Calculated properties

[PBE0-D3(BJ)//ωB97X-D3(BJ)] reaction TaHCl4(g) + e⁻ → TaCl4⁻(g) + H(g) (remark: not checked against measurements; a ground state's spin is unsure): E_th (thermochemical, 0 K) = 0.60 eV
[r²SCAN] hydrogen interstitial (H_i) in a-In-Ga-Zn-O with In:Ga:Zn = 1:1:2, simulation cell of 162 atoms, sample ID 7, Fermi level at the conduction band bottom, energies vs. ½H2 (remark: a learned potential made the glass; not checked against measurements): defect formation energy at the lowest-energy site (q = -1, only the hydride counted for q = -1) = 0.74 eV
[LAK on r²SCAN geometries] amorphous mixed oxide of indium, gallium and zinc in the atomic proportions 1:2:1, O atom (bonded to 3 In; 3.07 Å from the defect) at an O vacancy holding one H (charge +1; as H on metal; the missing O was bonded to 1 In and 2 Ga; nearest metals Ga at 1.9 Å, In at 2.0 Å, Ga at 2.9 Å, In at 3.1 Å and Zn at 3.3 Å) (remark: such values missed their lab check; a learned potential made the glass; includes a lasting rearrangement of the glass): ¹⁷O quadrupolar coupling constant C_Q = 5.39 MHz
[r²SCAN-D4//PBE0-D3(BJ)] gas-phase reaction SiEtF3 → SiEtF2 + F: bond strength as the dissociation enthalpy at T = 298 K = 666.8 kJ mol⁻¹
[r²SCAN+rVV10//rev-vdW-DF2] the reaction NHNH* → 2 NH* on N-terminated ε-TaN(10-11) (remark: not checked against measurements): reaction energy relative to isolated adsorbed species, without coadsorbate interactions = -2.06 eV
[r²SCAN+rVV10//rev-vdW-DF2] surface dissociation step CHCHCHC* + * → CCHCHC* + H* on N/Ti-terminated TiN(100) (remark: not checked against measurements): reaction energy relative to isolated adsorbed species, without coadsorbate interactions = 1.05 eV
[r²SCAN+rVV10] O-deficient orthorhombic Pca2_1 Hf0.5Zr0.5O2 with uncompensated vacancies on 1.56% of the O sites, (001) epitaxial film, +2% biaxial strain, alloy modeled by one Hf16Zr16O63 SQS: ρ = 8.038 g cm⁻³, effective frequency of the polar phonons = 290 1/cm
[HSE06 on r²SCAN geometries] amorphous mixed oxide of indium, gallium and zinc in the atomic proportions 3:1:2, O atom (neighbours Zn at 1.99 Å (which has 4 O), Zn at 2.01 Å (5 O), In at 2.08 Å (6 O), Zn at 2.10 Å (5 O); H at 2.04 Å; 2.04 Å from the defect) at interstitial H (charge 0; as H on metal; nearest metals Zn at 1.7 Å, Zn at 1.9 Å, Zn at 2.7 Å, In at 3.0 Å and Zn at 3.1 Å) (remark: a learned potential made the glass; the structure isn't a minimum in HSE06; this form is never the stable one in HSE06): ¹⁷O isotropic hyperfine coupling constant = -76.0 MHz, ¹⁷O HFC tensor principal value of least magnitude = -56.0 MHz, principal ¹⁷O hyperfine coupling constant of intermediate magnitude = -56.0 MHz, principal ¹⁷O HFCC (largest in magnitude) = -116 MHz
[a collision-limit estimate on ωB97M-V//PBE0-D3(BJ)] gas-phase reaction [AlI3]2 → 2 AlI3 (remark: not checked against measurements): log10 of an upper bound on the high-pressure rate constant in s⁻¹ at 200 °C = 7.3, log10 of an upper bound on the high-pressure rate constant in s⁻¹ at 300 °C = 9.4, log10 of an upper bound on the high-pressure rate constant in s⁻¹ at 400 °C = 10.9
[DD-PBE0 on HSE06 geometries] diamond cubic elemental silicon (space group Fd-3m, No. 227), Va(Si)–S(Si) complex, charge +1, spin 1/2, about Cs symmetry, nucleus: Si with 3 Si at 2.36 to 2.48 Å, 3.66 Å from the atom with the most spin, mean of 2 alike (remark: the isotropic part lacks core polarization): isotropic hyperfine interaction with the ²⁹Si nucleus = -39.0 MHz, axial spin-dipolar term b of the ²⁹Si A-tensor (A∥ = a_iso + 2b) = -2.46 MHz
[r²SCAN ΔSCF on r²SCAN+rVV10 geometries] bare amorphous InGaZnO4, Si atom (bonded to 4 F, and to 2 O of the surface) of intact adsorbed SiF4, coverage 0.86 per nm² (remark: its lab check passed, but had no case like this; one small patch, and a learned potential made the glass): Si 2p3/2 binding energy (referenced to the vacuum level of the adsorbate-free surface, calibrated to one measured line) = 109.32 eV
[detailed balance with unit sticking on RPBE//rev-vdW-DF2] H2O surface species on an Al3Ti(110) slab with aluminum termination (remark: the same calculation in rev-vdW-DF2 missed its lab check on binding energies): log10 of the rate constant for desorption in s⁻¹ at 200 °C = 13.3, log10 of the rate constant for desorption in s⁻¹ at 300 °C = 13.5, log10 of the rate constant for desorption in s⁻¹ at 400 °C = 13.7
[LAK on r²SCAN geometries] InGaZnO4:Si (R3m, 25% substitution on the Ga site, [Si] = 3.1×10²¹ cm⁻³), Ga/Zn layer-ordered crystal, periodic neutral dopants, pristine r2SCAN cell, no SOC (remark: not checked against measurements): rigid-band Fermi level above the CBM of the pristine host at the same electron density = 1.952 eV, rigid-band density of states at the Fermi level of the undoped host at the same electron concentration = 3.4e+21 per eV per cm³
[DD-PBE0 on HSE06 geometries] 4H-carborundum (space group P6_3mc, No. 186), H(i)–Va(Si) complex, 4H polytype, charge -2, spin 1/2, on the quasi-cubic site of Si, about C1 symmetry, nucleus: Si with 4 C at 1.83 to 1.90 Å, 1.83 Å from the atom with the most spin, the lower in isotropic coupling's size of 2 such (remark: the isotropic part lacks core polarization): isotropic hyperfine interaction with the ²⁹Si nucleus = 28.4 MHz, axial spin-dipolar term b of the ²⁹Si A-tensor (A∥ = a_iso + 2b) = 0.76 MHz
[PBEsol ΔSCF on r²SCAN+rVV10 geometries] bare W(110), C atom (in C6H5CoO; bonded to O and Co, and to 3 W of the surface) of the adsorbed product of the step CoCp(CO)2 → Co(C5H5)(CO)* + CO*, coverage 0.88 per nm² (remark: not checked against measurements; the product may have lower forms): XPS chemical shift of C 1s from C bonded to O and Co in gas-phase cyclopentadienylcobalt dicarbonyl, with the work function of the surface before adsorption added = -3.22 eV
[LDA] 3-layer stack of MoSi2N4 in AbBcBbA CaAbAaC AcCbCcA stacking, stacking sequence read from the bottom up, capital letters denote anions (remark: not checked against measurements): VBM relative to the vacuum level above = -5.492 eV, E_C − E_vac,top = -3.949 eV